Within r²SCAN, Cu$_2$ScY$_3$ in Pmc2$_1$, #26 is found to have a calculated bandgap of 0.0 eV.
Within HSE06, InBiNa$_2$Br$_6$ in R3, #146 is found to have a calculated bandgap of 3.0 eV.
Within r²SCAN, FeCa$_3$N$_3$ in Cmcm, #63 is found to have a calculated bandgap of 0.6 eV.
C15H20Cl2N2Ru in P-1 was studied in HSE06, where its calculated bandgap equals 3.6 eV.
LiMgPaS4 in Imma was studied in r²SCAN, where its calculated bandgap equals 2.0 eV.
MoCaF$_5$ in P2$_1$/c, #14 was studied in r2SCAN+U, where its calculated bandgap equals 4.0 eV.
PbF$_4$ in I4/mmm, #139 was studied in GW (G₀W₀@r2SCAN), where its calculated bandgap equals 5.0 eV.
zircon-type V$_2$ThPbO$_8$ in I$\bar{4}$m2, #119 was studied in HSE06, where its calculated bandgap equals 3.4 eV.
AuTi$_4$PN$_2$ in P$\bar{6}$m2, #187 was studied in r²SCAN, where its calculated bandgap equals 0.0 eV.
CaGeBi in Cmcm, #63 was studied in r2SCAN+rVV10, where its calculated bandgap equals 0.0 eV.
Y2OI3 in C2/m was studied in HSE06, where its calculated bandgap equals 0.9 eV.
Within r²SCAN, Ba3CdSb2O9 in P-3m1 is found to have a calculated bandgap of 1.1 eV.
Ag$_6$SrF$_8$ in R$\bar{3}$, #148 was studied in HSE06, where its calculated bandgap equals 2.5 eV.
Within r²SCAN, ScTiNi4Al2 in P4/mmm is found to have a calculated bandgap of 0.0 eV.
Within HSE06, Sr3Ni6As4P2 in Immm is found to have a calculated bandgap of 0.0 eV.
SnCdCs$_2$O$_4$ in I$\bar{4}$, #82 was studied in HSE06, where its calculated bandgap equals 3.4 eV.
U$_3$YK$_4$S$_8$ in R$\bar{3}$m, #166 was studied in r2SCAN+rVV10, where its calculated bandgap equals 0.0 eV.
PaCsI$_6$ in R$\bar{3}$m, #166 was studied in HSE06, where its calculated bandgap equals 2.2 eV.
Ga$_2$ZnIrSc$_4$ in R$\bar{3}$m, #166 was studied in r²SCAN, where its calculated bandgap equals 0.0 eV.
TiZnY$_2$O$_6$ in R3, #146 was studied in HSE06, where its calculated bandgap equals 5.1 eV.
CoBaN in Pnma, #62 was studied in HSE06, where its calculated bandgap equals 0.9 eV.
Within r²SCAN, GaZn$_4$Ag$_3$La$_2$ in P$\bar{4}$m2, #115 is found to have a calculated bandgap of 0.0 eV.
Within r2SCAN+U+rVV10, KAgVBr6 in C2 is found to have a calculated bandgap of 0.4 eV.
UBaNaO$_4$ in I4mm, #107 was studied in HSE06, where its calculated bandgap equals 3.6 eV.